Simulation summary

When a (001)-oriented surface of rock-salt YSe (Fm-3m) (11.4 Å thin film) is calculated with r2SCAN, the work function is 2.74 eV. We ran LDA on O substituting for Cl in MnCl2 (C2/m) (1-in-24 replacement) and found that its net magnetic moment of the simulation cell (spin only) is 1 μ_B and its highest spin magnetic moment among all atomic sites is 4.762 μ_B. When a neutral O vacancy defect (next to 2 Ga and 1 In) in InGa2AlO6 (Cm) (pure-element reservoirs, 30-atom supercell) is calculated with PW91 (remark: doubtful: it includes the strain energy of another functional's geometry), the E_form is 2.62 eV. When a (11-20)-oriented surface of AuCu3 (R-3m) (5.4 Å thin film) is calculated with PBEsol, the E_surf is 1.46 J/m². We ran PBEsol on the (100) surface of Si9C (Imm2) (5.5 Å film) and found that its E_surf is 1.28 J/m². When a (010)-oriented surface of Ta2WMo2 (Fmmm) (6.8 Å thin film) is calculated with EAM (force field), the E_surf is 2.19 J/m². We ran PBEsol on a (10-10)-cut slab of AuZnGa (thickness ≈ 12 Å, indices referred to the ordered cell, Ag substituted for the outermost Au) and found that its mean NN distance is 2.640 Å, its distance between the outermost atomic planes is 10.76 Å and its distance from a substituted site to the nearest host atom in the film is 2.609 Å. When Si substituting for C in Y2CH2 (P-3m1) (1-in-6 replacement) is calculated with vdW-DF-C09 (remark: doubtful: it includes the strain energy of another functional's geometry), the substitution energy E_sub is 0.86 eV. When a two-dimensional structure of TiSTe (biaxially strained in-plane by +3%) is calculated with AM05 (remark: doubtful), the work function is 4.79 eV. When Ti2SiGe (Pmmm) is calculated with r2SCAN, the density of electronic states g(E) within roughly 0.4 eV on either side of the Fermi level is 0.564 states/eV per atom. We ran PBEsol on TiCoSi (Pnma) (remark: doubtful: it includes the strain energy of another functional's geometry) and found that its formation energy per atom is -0.88 eV atom⁻¹. We ran LDA on ordered Zr0.5Ti0.5N (R-3m) and found that its density of electronic states g(E) within roughly 0.4 eV on either side of the Fermi level is 0.382 states/eV per atom. We ran HSE06@PBE on a (100)-oriented surface of CsCNS (Pnma) (7.9 Å thin film) and found that its conduction band minimum below the vacuum level is 1.13 eV. When Ta substituting for Ir in rutile IrO2 (1-in-8 replacement) is calculated with PBEsol, the density of electronic states g(E) within roughly 0.4 eV on either side of the Fermi level is 0.399 states/eV per atom. When a two-dimensional structure of ScHO2 (Cmc21) (1L) is calculated with rev-vdW-DF2, the conduction band minimum below the vacuum level is 1.59 eV. We ran r2SCAN on NaLi3Ta4O12 (R32) and found that its formation energy per atom is -2.95 eV atom⁻¹. When Mn substituting for Co in FeCoNi (I4mm) (1-in-9 replacement) is calculated with PBEsol, the substitution energy E_sub is 0.21 eV. We ran PBEsol on a (11-20)-oriented surface of In2AlSb3 (P3m1) (6.8 Å thin film) and found that its conduction band minimum below the vacuum level is 4.64 eV. When a (11-20)-oriented surface of CuPt-ordered Ga0.5Al0.5As (R3m) (8.1 Å thin film) is calculated with PET-OMAD-S+D3(BJ) (machine-learned potential), the E_surf is 0.98 J/m². We ran PBEsol on a (10-10)-cut slab of MgO (~12 Å thick) and found that its VBM depth below vacuum is 5.28 eV. When a two-dimensional structure of SnPtS4 (C2/m) (layer count 2) is calculated with MS2, the VBM depth below vacuum is 6.27 eV. When ordered Ba0.5Ca0.5F2 (R-3m) is calculated with PBE+D3(BJ), the calculated lowest direct band-gap energy E_dir is 6.528 eV. When a neutral P vacancy defect in a sheet of AsPTe3 (pure-element reservoirs, 30-atom supercell) is calculated with LDA (remark: doubtful), the E_form is 1.60 eV. When a (11-20)-oriented surface of ordered Mg0.2Zn0.8S (R3m) (3.9 Å thin film) is calculated with PBE, the VBM depth below vacuum is 6.25 eV.